InAs (F-43m) with Zn on 3.7% of the In sites (6.6×10²⁰ cm⁻³) (periodic array of neutral dopants, at the undoped r2SCAN+rVV10 lattice, no spin-orbit coupling) was studied in TASK on r2SCAN geometries (remark: not checked against measurements), where its ratio of doped to pristine band group velocity at the Fermi level, with supercell folding corrected for equals 0.99, its unfolded spectral weight at the Fermi level equals 98 %, its fraction of the band's weight on zinc at the Fermi surface equals 1.8 % and its host band weight on the substitution site before doping (at the Fermi surface) equals 1.0 %.

Within r²SCAN, W incorporated on the Si sublattice (WSi) in molybdenum disilicide (space group I4/mmm) (remark: not checked against measurements) is found to have a formation energy relative to the most stable W site in the extreme Mo-rich limit, where a native defect has zero formation energy of 0.00 eV, a formation energy relative to the most stable W site in the extreme Si-rich limit, where a native defect has zero formation energy of 8.54 eV and an E_f − E_f,min for W sites at mid-range chemical potentials of 4.12 eV.

the splitting of a free RhCl2Br molecule into neutral RhCl2 and Br fragments was studied in ωB97M-V//ωB97X-D3(BJ) (remark: not checked against measurements; a ground state's spin is unsure), where its dissociation energy at 0 K equals 1.42 eV.

Within r2SCAN-D4//ωB97X-D3(BJ), the gas-phase dissociative electron attachment e⁻ + ZrMe → Zr + CH3⁻ (remark: not checked against measurements; a ground state's spin is unsure; an atom's spin-orbit lowering may be too small) is found to have a 0 K thermochemical limit for the reaction of 2.78 eV.

Within r2SCAN+rVV10//rev-vdW-DF2, SiH3Cl adsorbed on Si-terminated NiSi2(111) precovered with 3.3 (EtCp) per nm² (cell cross-section 1.54 nm^2) (remark: the same calculation in rev-vdW-DF2 missed its lab check on clean surfaces; the layer has a lower arrangement that the search missed; the search may have missed a lower arrangement of the layer; the clean surface's cell may differ in width) is found to have an adsorption energy penalty vs. the clean surface (positive = weaker binding) of -0.04 eV.

the gas-phase reaction Ru(C6H6) + Si(OH)(NH2)3 → RuH(OSi(NH2)3)(C6H6) (second reactant: a molecular model of a silanol on nitride; surface modeled: silicon nitride) was studied in transition-state theory with Eckart tunneling on PW6B95-D3(BJ)//ωB97X-D3(BJ) (ωB97X-V for some structures) (remark: not checked against measurements; another of the model's groups binds in the highest saddle, which may lie too low; needs a change of spin, so may be far slower; overstated, as the saddle lies below the reactants), where its log10 of the singlet-channel high-pressure limiting rate coefficient in cm³ molecule⁻¹ s⁻¹ at 100 °C equals -9.6, its log10 of the singlet-channel high-pressure limiting rate coefficient in cm³ molecule⁻¹ s⁻¹ at 200 °C equals -9.6, its log10 of the singlet-channel high-pressure limiting rate coefficient in cm³ molecule⁻¹ s⁻¹ at 300 °C equals -10.2 and its log10 of the singlet-channel high-pressure limiting rate coefficient in cm³ molecule⁻¹ s⁻¹ at 400 °C equals -11.0.

the gas-phase dissociation Ga(SiMe3)Cl2⁻ → Ga(SiMe3)Cl + Cl⁻ was studied in ωB97M-V//ωB97X-D3(BJ) (remark: not checked against measurements), where its energy of dissociation at 0 K equals 1.92 eV.

A Si atom (in C3H9Si; bonded to 3 C, and to O of the surface) of reacted SiMe3Cl (split into C3H9Si (on O) and Cl (on Ru)) on Ru(0001)-(2×2) with 0.25 ML of O in hcp sites (0.99 nm⁻² coverage) was studied in r2SCAN ΔSCF on r2SCAN+rVV10 geometries (remark: its lab check passed, but had no case like this; other products may be lower), where its silicon 2p3/2 electron binding energy below the Fermi level after calibration against a single experimental peak equals 100.40 eV.

Os2LuSi2 (space group I4/mmm) was studied in r2SCAN + SOC (remark: not checked against measurements), where its square of the intraband plasma energy along the a axis equals 17.9 eV² and its squared Drude plasma frequency (ħω_p)² along c equals 23.2 eV².

Within r2SCAN+rVV10, the reaction O-[C3H9Si]* + TaCl5 → O-TaCl4* + [C3H9Si]Cl at a full inhibitor layer of (dimethylamino)trimethylsilane (bound by SiMe3(NMe2) + H* → SiC3H9* + C2H7N; 2.8 per nm²) on amorphous SiO2 with 4.1×10¹⁴ OH/cm² (simulation cell cross-section 1.45 nm²) (remark: an unconfirmed saddle; one patch of a glass that a learned potential made; the slab has a lower form) is found to have a partial charge of the reacting O atom at the transition state from Bader analysis of -1.47 e, a partial charge of the reacting Si atom at the transition state from Bader analysis of 2.85 e, a partial charge of the reacting Ta atom at the transition state from Bader analysis of 2.72 e and a partial charge of the reacting Cl atom at the transition state from Bader analysis of -0.60 e.

the gas-phase ion-pair formation e⁻ + BH3(py) → BH2(py)⁺ + H⁻ + e⁻ (py: pyridine) was studied in CCSD(T)//ωB97X-D3(BJ) (remark: not checked against measurements), where its 0 K thermochemical limit for the reaction equals 8.32 eV.

Within r²SCAN, interstitial H in a stack of amorphous HfO2 between TiN(001) electrodes with 5.2 extra O per nm² (9.9 Å from the electrode surface plane at interface 1, inside amorphous HfO2, 8.6×10¹³ cm⁻²) (remark: one site in one model) is found to have a q at EF of the electrode of 1 e, a Bader electron transfer from the defect to the electrode of 0.34, a charge state of the H atom by Bader charge partitioning of 0.63 e and a nearest-neighbour distance of the H atom (H–O) of 0.970 angstrom.